Computed values

compound & method & remark & bond dissociation energy at 0 K [eV] \\
\hline
gas-phase dissociation ZnCl(OtBu) → ZnCl + OtBu & PBE0-D3(BJ)//ωB97X-D3(BJ) & not checked against measurements & 3.44 \\
gas-phase dissociation RhCp(PH3) → RhCp + PH3 & PBE0-D3(BJ)//ωB97X-D3(BJ) & not checked against measurements; a ground state's spin is unsure & 1.61 \\
the gas-phase dissociation Zn(NCO)2 → Zn(NCO) + NCO & r²SCAN-D4//ωB97X-D3(BJ) & not checked against measurements & 4.25 \\
gas-phase dissociation InCl3(NMe3) → InCl3 + NMe3 & PBE0-D3(BJ)//ωB97X-D3(BJ) & not checked against measurements & 1.52 \\